{"compound": "Hg₂Sb₄Sr₃", "space_group": "C2/m", "method": "r²SCAN+rVV10", "interband ε_2 at 3 eV": 16, "interband ε_2 at 5 eV": 6.7}
{"compound": "CaLa₂Pd₃", "space_group": "P4/mmm", "method": "r²SCAN", "remark": "metallic, and in good metals electrons carry most of the heat", "K/G": 3.17, "longitudinal wave velocity [km s⁻¹]": 3.49, "transverse sound velocity [km s⁻¹]": 1.65, "mean sound velocity v_m [km s⁻¹]": 1.85, "Debye temperature (Θ_D) [K]": 192, "minimum lattice thermal conductivity [W/(m·K)]": 0.46}
{"compound": "Ba8PdAu3", "space_group": "R-3m", "method": "r²SCAN+rVV10", "PDOS(E_F) of barium 5d orbitals per eV per atom of Ba": 0.84, "PDOS(E_F) of palladium 4d orbitals per eV per atom of Pd": 0.039, "PDOS(E_F) of gold 5d orbitals per eV per atom of Au": 0.019}
{"compound": "C₆Cr₂La₃", "space_group": "P6₃/m", "method": "r²SCAN", "energy above hull (E_hull) [meV per atom]": 0.0, "E_coh per atom [eV per atom]": 6.14, "calculated density [g/cm3]": 6.05}
{"compound": "In₂SeTe₃Zn", "space_group": "P1", "method": "r²SCAN+rVV10", "V_zz at the Zn nucleus [×10²¹ V/m²]": -0.76, "EFG asymmetry (Zn)": 0.36, "Zn NQCC (absolute value) [MHz]": 2.25, "highest-frequency Zn NQR line [MHz]": 0.659, "V_zz at the Se nucleus [×10²¹ V/m²]": -17.9, "EFG asymmetry (Se)": 0.37}
{"compound": "RuTa₂Zr₂", "space_group": "I4/mmm", "method": "r²SCAN", "CIELAB lightness L*": 80, "a*": -2, "CIELAB b*": 3, "CIELAB chroma": 4}
{"compound": "Ca₃Pd₇Si₄", "space_group": "C2/m", "method": "r²SCAN", "absorption cross section per unit volume of a small sphere in water from 400 to 700 nm [μm²/μm³]": 22, "absorption cross section per unit volume of a small sphere in water from 700 to 1350 nm [μm²/μm³]": 5.5}
{"compound": "C32H26O8", "space_group": "P-1", "method": "r²SCAN+rVV10 shifted to the HSE06 gap", "long-wavelength refractive index": 1.86, "optical dielectric constant": 3.47, "n(589 nm)": 1.96, "birefringence Δn at long wavelengths": 0.303, "birefringence at a wavelength of 589 nm": 0.389, "direct absorption edge (α = 1 μm⁻¹) [eV]": 2.57}
{"compound": "C₅H₁₀Cl₂CuN₄", "space_group": "P1̄", "method": "r²SCAN+rVV10", "energy above hull (E_hull) [meV per atom]": 276, "E_coh per atom [eV per atom]": 4.15, "calculated density [g/cm3]": 1.84}
{"compound": "OSZn₂", "space_group": "I4̄2d", "method": "r²SCAN", "average electron effective mass [m0]": 0.20}
{"compound": "AuPt₅Zn₄", "space_group": "P4/mmm", "method": "r²SCAN", "mean Bader basin volume V_Bader of Pt [Å³]": 17.9, "mean Bader basin volume V_Bader of Au [Å³]": 16.6, "mean Bader basin volume V_Bader of Zn [Å³]": 10.0}
{"compound": "In₂MgP₂", "space_group": "P6₃/mmc", "method": "r²SCAN", "distance between the nearest indium and phosphorus atoms [Å]": 2.60, "distance between the nearest magnesium and phosphorus atoms [Å]": 2.77}
{"compound": "Au₃Bi₂In", "space_group": "Cmcm", "method": "r²SCAN+rVV10", "C11 [GPa]": 99.5, "C12 [GPa]": 84.8, "C13 [GPa]": 66.6, "C22 [GPa]": 106, "C23 [GPa]": 69.3, "C33 [GPa]": 158}
{"compound": "SrPdSn6", "space_group": "Amm2", "method": "r²SCAN", "⟨q_Bader⟩(Sr) [e]": 1.35, "⟨q_Bader⟩(Pd) [e]": -0.74, "⟨q_Bader⟩(Sn) [e]": -0.10}
{"compound": "Zr2SbSe6", "space_group": "C2/m", "method": "r²SCAN+rVV10", "mean interband ε″ (800–2500 nm)": 6.7}
{"compound": "Ca2PN3", "space_group": "Cmce", "method": "r²SCAN + spin-orbit coupling", "spin splitting ΔE_VB [meV]": 0.00, "valence-band spin-splitting constant [eV Å]": 0.00, "spin splitting of the conduction band [meV]": 0.00, "spin-splitting parameter α of the conduction band [eV Å]": 0.00}
{"compound": "AlS₅SbSr₂", "space_group": "Cmc2₁", "method": "r²SCAN", "volume [Å³ per atom]": 24.2}
{"compound": "LiTlMnCl6", "space_group": "P312", "method": "r²SCAN+U+rVV10", "mean Bader basin volume V_Bader of Li [Å³]": 3.5, "mean Bader basin volume V_Bader of Tl [Å³]": 18.1, "mean Bader basin volume V_Bader of Mn [Å³]": 11.1, "mean Bader basin volume V_Bader of Cl [Å³]": 27.9}
{"compound": "Mn₂NZn", "space_group": "C2/m", "method": "r²SCAN", "(ρλ)_max (worst transport axis) [×10⁻¹⁶ Ω m²]": 45.0}
{"compound": "Br₂ILaNPu", "space_group": "C2/m", "method": "HSE06", "theoretical bandgap [eV]": 2.42}
{"compound": "HgK₂O₂", "space_group": "I4/mmm", "method": "r²SCAN", "m_n* parallel to the (001) plane [m0]": 0.70, "m_e*[001] [m0]": 12}
{"compound": "Ca₂CuGa₆", "space_group": "P3̄m1", "method": "r²SCAN", "unscreened free-electron (Drude) plasma energy [eV]": 5.44, "smallest principal Drude plasma energy ħω_p [eV]": 4.69, "lowest plasmon energy [eV]": 13.60, "negative of the ratio of the real to the imaginary part of the permittivity at 633 nm": 0.82, "solar absorptance at zero transmittance [%]": 29, "luminous transmittance of a 10 nm thick film [%]": 25}
{"compound": "Bi₂O₉S₂", "space_group": "P1̄", "method": "r²SCAN", "K/G": 1.65, "longitudinal wave velocity [km s⁻¹]": 3.66, "transverse sound velocity [km s⁻¹]": 2.12, "mean sound velocity v_m [km s⁻¹]": 2.35, "Debye temperature (Θ_D) [K]": 293, "minimum lattice thermal conductivity [W/(m·K)]": 0.77}
{"compound": "SrPdO2", "space_group": "Cmcm", "method": "r²SCAN", "O NQCC (absolute value) [MHz]": 6.81, "highest-frequency O NQR line [MHz]": 2.04}